Calculated properties

LiYS₂ (#166)
functional: r2SCAN
density: 3.25 g/cm³
energy above competing phases: -46 meV/atom
cohesive energy: 5.02 eV/atom

ThSbSe (#129)
functional: r2SCAN
phonon-limited resistivity at 300 K along the best direction: 14.39 μΩ cm